[DFT-HSE06] rocksalt InN: highest Γ-point phonon frequency of the simulation cell = 510.9 1/cm
[DFT-r2SCAN] TlBiO4 [Cmmm] (remark: doubtful: a reported test of magnetic order or of stability may not show what is said of it): highest Γ-point phonon frequency of the simulation cell = 624.4 1/cm
[PET-OMat-S (machine-learned potential)] AuCrS2 [R-3m], +2% biaxial strain parallel to (10-10), zero out-of-plane strain: highest Γ-point phonon frequency of the simulation cell = 376.1 1/cm, E_strained − E_unstrained = 11.87 meV atom⁻¹, avg. in-plane stress (+ = tension) = 4.676 GPa
[DFT-r2SCAN] ordered K0.75Na0.25CN [Fmm2]: highest Γ-point phonon frequency of the simulation cell = 2154 1/cm
[SevenNet-l3i5 (machine-learned potential)] AlSbO4 [Cmmm]: highest Γ-point phonon frequency of the simulation cell = 761.4 1/cm
[DFT-r2SCAN] CsCaBr3 [P4/mbm]: highest Γ-point phonon frequency of the simulation cell = 207.4 1/cm
[DFT-r2SCAN] ordered SrSe0.5S0.5 [P4/mmm]: highest Γ-point phonon frequency of the simulation cell = 188.3 1/cm, formation energy referenced to the Fm-3m phases of SrS and SrSe = 14.08 meV atom⁻¹
[DFT-r2SCAN] B2 RuGa [Pm-3m]: highest Γ-point phonon frequency of the simulation cell = 262.9 1/cm, Poisson's ratio (Voigt–Reuss–Hill average) = 0.301, polycrystalline longitudinal elastic wave velocity vl = 5.915 km s⁻¹, transverse elastic wave velocity in the polycrystal = 3.156 km s⁻¹, Debye temperature from elastic constants = 440.7 K
[DFT-r2SCAN] Rb3ClI2 [Immm]: highest Γ-point phonon frequency of the simulation cell = 115.6 1/cm
[HSE06+D3(BJ)] CaCl2 [R-3m]: highest Γ-point phonon frequency of the simulation cell = 297.4 1/cm
[DFT-r2SCAN] BaSr2Mg2As4 [C2/m]: highest Γ-point phonon frequency of the simulation cell = 286.8 1/cm, formation energy referenced to the C2/m phases of Ba3Mg2As4 and Sr3Mg2As4 = 22.01 meV atom⁻¹
[PET-OMAD-S (machine-learned potential)] LaMo5 [P4/mmm]: highest Γ-point phonon frequency of the simulation cell = 246.2 1/cm
[DFT-HSE06] ordered ZnSiPSb0.5As0.5 [C2]: highest Γ-point phonon frequency of the simulation cell = 456.8 1/cm, formation energy referenced to the I212121 phases of ZnSiPAs and ZnSiPSb = 4.776 meV atom⁻¹
[DFT-HSE06] Rb3Au2I [Immm]: highest Γ-point phonon frequency of the simulation cell = 84.04 1/cm
[DFT-HSE06] Ba2Bi2O2TeS2 [C2/m]: highest Γ-point phonon frequency of the simulation cell = 578.1 1/cm
[DFT-r2SCAN] CdHgS2 [Pmc21]: highest Γ-point phonon frequency of the simulation cell = 290.9 1/cm
[DFT-r2SCAN] Ag2ZnSnS4 [I-42m]: highest Γ-point phonon frequency of the simulation cell = 337.6 1/cm
[PET-OMat-S (machine-learned potential)] HfFe2Sn [Fm-3m]: highest Γ-point phonon frequency of the simulation cell = 253.9 1/cm
[r2SCAN+D3(BJ)] Bi2Se3 [C2/m]: highest Γ-point phonon frequency of the simulation cell = 183.8 1/cm
[MACE-MPA-0 (machine-learned potential)] Co5Si [P2/m]: highest Γ-point phonon frequency of the simulation cell = 281.0 1/cm
[DFT-HSE06] CuCdHgAs2O8 [P1]: highest Γ-point phonon frequency of the simulation cell = 871.2 1/cm, highest spin moment of any atom = 0.764 Bohr magnetons
[r2SCAN+D3(BJ)] VOBr [Pmmn]: highest Γ-point phonon frequency of the simulation cell = 642.7 1/cm
[DFT-r2SCAN] BaMnSO [P21/m]: highest Γ-point phonon frequency of the simulation cell = 633.3 1/cm
[EAM (force field)] Pt4Al [I4/m]: highest Γ-point phonon frequency of the simulation cell = 280.1 1/cm